We ran MS2 on Se substituting for S (site 1 of 2) in Ba2CaB2S6 in C2/m (1 in 18) (remark: doubtful: it includes the strain energy of another functional's geometry) and found that its substitution energy is 0.52 eV. When an Au substitutional on Ag in AgInTe$_{2}$ in I$\bar{4}$2d, tetragonal (1 in every 8 substituted) is calculated with SOGGA, the substitution energy is 0.22 eV. When a Mn substitutional on Ca in Ca$_{2}$Ga$_{2}$O$_{5}$ in Ima2, orthorhombic (1 in every 8 substituted) is calculated with r²SCAN+rVV10, the substitution energy is 3.40 eV. When an Al substitutional on Zn in CdHg$_{2}$ZnS$_{4}$ in R3m, rhombohedral (1 in every 4 substituted) is calculated with optB88-vdW, the substitution energy is -0.22 eV. We ran HSE06 on Hg substituting for Ag in AgSnBi in F-43m (1 in 8) (remark: doubtful: it includes the strain energy of another functional's geometry) and found that its substitution energy is 0.26 eV. We ran r2SCAN on C substituting for N (next to 1 Mo and 5 Ta) in Ta3MoN4 in P2/m (1 in 16) and found that its substitution energy is 1.15 eV. When an As substitutional on O in cubic perovskite BaMoO$_{3}$ (1 in every 24 substituted) is calculated with r2SCAN (remark: doubtful: the cell's symmetry or starting geometry may have kept it from a lower structure), the substitution energy is 7.12 eV. We ran optB88-vdW on an Al substitutional on Pt in Sr$_{6}$RhPt in P$\bar{3}$1c, trigonal (1 in every 4 substituted) and found that its substitution energy is 2.35 eV. When Zn substituting for Ga (site 1 of 6) in Ga2TeS in Cm (1 in 18) is calculated with r²SCAN+D3(BJ), the substitution energy is 0.62 eV. When a Hg substitutional on In in MgIn$_{2}$Ga$_{2}$ in P4/mbm, tetragonal (1 in every 12 substituted) is calculated with r2SCAN, the substitution energy is 0.16 eV. We ran OFR2 on a Ga substitutional on Pt (site 1 of 3) in PtPdSi in Pm, monoclinic (1 in every 12 substituted) (remark: doubtful: it includes the strain energy of another functional's geometry) and found that its substitution energy is 1.96 eV. When a Lu substitutional on Y in YNi$_{2}$Zn$_{3}$ in P6/mmm, hexagonal (1 in every 6 substituted) is calculated with r2SCAN, the substitution energy is 0.10 eV. When Ga substituting for Co (site 1 of 2) in FeCo6Ge in P-6m2 (1 in 18) is calculated with MACE-MPA-0 (machine-learned potential), the substitution energy is -0.26 eV. When Na substituting for Li in RbLiMoO4 in Cc (1 in 4) is calculated with PBEsol, the substitution energy is 0.82 eV. We ran r²SCAN+SOC on Bi substituting for Te in Cu2CdGeSe2Te2 in Fmm2 (1 in 8) (remark: doubtful: it includes the strain energy of another functional's geometry) and found that its substitution energy is 1.26 eV. We ran r2SCAN on Mn substituting for Cu in CaCuSn in P4/nmm (1 in 8) and found that its substitution energy is -0.03 eV.